Simulation summary

| Crystal | Symmetry | Functional | Remark | Energy of mixing ΔE_mix (reference states: In3NAsSb and In3NPSb, both in space group P3m1) [meV per atom] |
|---|---|---|---|---|
| monoclinic In6N2AsPSb2 | Cm | SCAN+rVV10 | doubtful: it includes the strain energy of another functional's geometry | 0.237 |